Calculated properties

Calculations on gaseous YF2 (name: yttrium difluoride) with ωB97X-D3(BJ) yield a harmonic wavenumber of normal mode 1 of 3 in order of increasing frequency of 125 cm^-1, a harmonic wavenumber of normal mode 2 of 3 in order of increasing frequency of 594 cm^-1 and a harmonic wavenumber of normal mode 3 of 3 in order of increasing frequency of 599 cm^-1. Calculations on the reaction Ta(NMe2)5 → Ta(NMe2)4* + NMe2* (Ta(NMe2)5 = pentakis(dimethylamido)tantalum) on bare Cu(111) (0.88 nm² cell, gas at 10 Pa) with transition-state theory on optB88-vdW//r²SCAN+rVV10 (remark: r2SCAN+rVV10 missed its lab check on sticking probabilities; crowded by its periodic images; the product can fall back, so it assumes a further step that takes 1 s; with estimated vibrations) yield a base-10 logarithm of the per-site net rate in s⁻¹ at 150 °C, assuming no competing reactions of -8.6, a base-10 logarithm of the per-site net rate in s⁻¹ at 250 °C, assuming no competing reactions of -8.6, a base-10 logarithm of the per-site net rate in s⁻¹ at 350 °C, assuming no competing reactions of -9.6 and a base-10 logarithm of the per-site net rate in s⁻¹ at 450 °C, assuming no competing reactions of -10.3. With BEEF-vdW on rescaled rev-vdW-DF2 geometries, we obtain for Ga-doped Mo(110) (one substitutional Ga in the topmost layer) (remark: the same calculation in rev-vdW-DF2 missed its lab check on pure metals) a substitution energy E<sub>sub</sub> with GaH<sub>3</sub> gas minus 3/2 H<sub>2</sub> as the Ga reservoir and solid Mo as the Mo reservoir of -2.66 eV and an energy change on moving the impurity to this site from an equivalent site 4.4 Å below the surface of -1.23 eV. Calculations on an O atom (bonded to 2 Ga and 1 Zn; 2.51 Å from the defect) at interstitial H (charge -1; as a hydroxyl; nearest metals Ga at 2.4 Å, In at 2.4 Å, Ga at 2.6 Å, Ga at 2.7 Å and Ga at 3.3 Å) in a-InGaZnO (In:Ga:Zn = 1:4:1) with r2SCAN meta-GGA (remark: not checked against measurements; a learned potential made the glass; metals trap two of the electrons, and in HSE06 such forms are almost never as stable as charge +1; includes a lasting rearrangement of the glass; without the cell's charged background, about 0.2 eV higher per unit of positive charge; with the core hole its sign may differ) yield an O 1s binding energy shift without final-state effects, relative to the O average in the defect-free film of -0.20 eV and an O 1s binding energy shift without final-state effects, relative to the same atom in the absence of the defect of 0.12 eV. Calculations on a suspended (001)-oriented film, 0.84 nm in thickness, of NiSi [#62] (12 atomic layers thick, terminated on each side by Si 0.59 Å above the next Ni plane before relaxation, ordered top-side O adsorption at 5.9×10¹⁴ atoms/cm², [100] transport at 300 K) with r2SCAN meta-GGA (remark: not checked against measurements; for the clean film: a slightly lower magnetic state may exist) yield a ballistic conductance normalised by that of the bare film for the same transport direction of 0.925. Calculations on the reaction OH* + BuNH2 → C4H10N* + H2O (BuNH2 = butylamine) on methylated amorphous SiO2 (a model of SiOCH), with 2.8 Si-CH3 and 1.4 OH per nm² (1.45 nm² cell, gas at 10 Pa) with transition-state theory on r²SCAN+rVV10 (remark: this method missed its lab check on sticking probabilities; one patch of a glass that a learned potential made; the slab may have a lower form) yield a base-10 logarithm of the per-site net rate in s⁻¹ at 150 °C, assuming no competing reactions of -7.1, a base-10 logarithm of the per-site net rate in s⁻¹ at 250 °C, assuming no competing reactions of -6.0, a base-10 logarithm of the per-site net rate in s⁻¹ at 350 °C, assuming no competing reactions of -5.2 and a base-10 logarithm of the per-site net rate in s⁻¹ at 450 °C, assuming no competing reactions of -4.6. With PBEsol ΔSCF on r²SCAN+rVV10 geometries, we obtain for a surface Ru atom (bonded to H and 9 Ru; level with the adsorbate-free surface's top heavy atom) beside reacted EtI (split into C2H5 (on Ru) and I (on Ru)) on bare Ru(0001) (coverage 0.99 per nm²) (remark: its lab check passed, but had no case like this; other products may be lower) an E<sub>B</sub>(Ru 3d5/2) (E<sub>F</sub> = 0, calibrated to one experimental line) of 279.69 eV and a Ru 3d5/2 BE shift from the substrate signal of -0.30 eV. With TASK, we obtain for β-LiPb (remark: not checked against measurements; the lattice has imaginary phonons at 295 K in one or more functionals) a G/A (ballistic) across (001) of 0.793 ×10¹⁵ S/m², a G/A (ballistic) across (110) of 0.917 ×10¹⁵ S/m², a G/A (ballistic) across (111) of 1.01 ×10¹⁵ S/m² and a ⟨G/A⟩ in the ballistic limit, averaged over all plane normals of 0.909 ×10¹⁵ S/m². With LAK on r²SCAN geometries, we obtain for an O atom (neighbours Ga at 1.84 Å (which has 4 O), Zn at 1.96 Å (4 O), In at 2.04 Å (4 O); 2.08 Å from the defect) at an O vacancy (charge +1; the missing O was bonded to 2 In and 1 Ga; nearest metals In at 2.0 Å, In at 2.2 Å, Ga at 2.8 Å, Zn at 3.8 Å and Zn at 4.0 Å) in amorphous InGaZnO4 of low density (5.53 g/cm³) (remark: not checked against measurements; a learned potential made the glass; this form is never the stable one in HSE06) an oxygen-17 isotropic hyperfine coupling (HFC) of -47.3 MHz, a ¹⁷O hyperfine principal value (smallest in magnitude) of -38.1 MHz, a ¹⁷O hyperfine principal value (intermediate in magnitude) of -38.3 MHz and a ¹⁷O HFC tensor principal value of greatest magnitude of -65.4 MHz. Calculations on O vacancy near the amorphous Al<sub>2</sub>O<sub>3</sub>/amorphous InGa<sub>3</sub>Zn<sub>2</sub>O<sub>8</sub> interface (1.7 Å into the amorphous InGa3Zn2O8 from interface 2, total charge 0, reaction: the O vacancy + H2 → 2 H on its cations) with RPBE + transition-state theory with a kT/h prefactor (remark: one path at one site in one model; more than one step, with one saddle converged; not checked against measurements) yield a log10 k<sub>f</sub> (k<sub>f</sub> in s⁻¹, ZPE-corrected) at 125 °C of -1.0, a log10 k<sub>f</sub> (k<sub>f</sub> in s⁻¹, ZPE-corrected) at 400 °C of 4.9, a log10(k<sub>rev</sub>/s⁻¹) with zero-point energy correction at 125 °C of -0.2 and a log10(k<sub>rev</sub>/s⁻¹) with zero-point energy correction at 400 °C of 5.4. Calculations on the reaction [C5H7O2]* + Hf(NEtMe)4 → NEtMe* + [C5H7O2]Hf(NEtMe)3* (Hf(NEtMe)4 = tetrakis(ethylmethylamido)hafnium) at a full inhibitor layer of acetylacetone (enol) (bound by Hacac + OH* → C5H7O2* + H2O; 3.3 per nm²) on a-HfO<sub>2</sub> slab with 6.7 surface OH per nm² (10 Pa gas pressure, 1.19 nm² cell) with transition-state theory on r²SCAN+rVV10 (remark: not checked against measurements; a higher saddle may lie on the way; an unconfirmed saddle; crowded by its periodic images; one patch of a glass that a learned potential made; with estimated vibrations) yield a log10(ν / s⁻¹) of the reaction out of the adsorbed state at 250 °C of 9.4 and a log10 of the forward rate constant from the adsorbed state (s⁻¹) at 250 °C of -13.7. With transition-state theory on r²SCAN+rVV10, we obtain for tricarbonyl(cycloheptatriene)molybdenum adsorbed on a full inhibitor layer of (dimethylamino)trimethylsilane (bound by SiMe3(NMe2) → SiC5H14N* + ½ H2; 2.0 per nm²) on clean (110) surface of tungsten (10 Pa gas pressure, 1.48 nm² cell) (remark: not checked against measurements; with estimated vibrations) a log10 of the equilibrium fractional coverage of the molecular (non-dissociated) precursor state at 250 °C, ignoring its reactions of -8.7.